Simulation summary

Q: What does PBEsol with a finer k-mesh on r²SCAN+rVV10 geometries give for a short-circuited capacitor of tetragonal P4mm BaTiO3(001) with TiC(001) electrodes (16 cation planes thick, ending in TiO2 below and BaO above, rock-salt TiC strained to fit the film, abrupt single-domain model) (remark: not checked against measurements; the electrode is strained by up to 8.2%)?
A: The energy difference between the polarities (polarized up minus down) is 0.31 J/m².

Q: What does PBEsol with a finer k-mesh on r²SCAN+rVV10 geometries give for the short-circuited Mo(110)/Pca2_1-Hf0.5Zr0.5O2(001)/Mo(110) heterostructure (8 cation planes thick, ordered alloy, bcc Mo strained to fit the film, abrupt single-domain model, polarization counted from cubic fluorite, with 1/2 O removed and 1/2 F added for each outermost cation at its top interface) (remark: not checked against measurements)?
A: The energy difference between the polarities (polarized up minus down) is -0.15 J/m².

Task: estimate the r²SCAN+rVV10 result for a shorted capacitor of tetragonal (P4mm) BaTiO3 (001) between RuO2-ended SrRuO3(001) electrodes (17 cation planes thick, ending in BaO, cubic perovskite SrRuO3 strained to fit the film, abrupt single-domain model, with Ca in place of all the outermost cations at its top interface) (remark: not checked against measurements).
Answer: energy difference between the polarities (polarized up minus down) -0.01 J/m² and voltage on the top electrode that makes both polarities equally stable (to first order) 0.02 V

Q: What does r²SCAN+rVV10 give for a ferroelectric Pca2_1 Hf0.5Zr0.5O2(001) film sandwiched between Ti-terminated TiN(111) electrodes under short-circuit conditions (8 cation planes thick, ordered alloy, rock-salt TiN strained to fit the film, abrupt single-domain model, polarization counted from cubic fluorite, with 1/6 O added for each outermost cation at its top interface) (remark: not checked against measurements)?
A: The energy difference between the polarities (polarized up minus down) is 0.00 J/m² and the voltage on the top electrode that makes both polarities equally stable (to first order) is 0.00 V.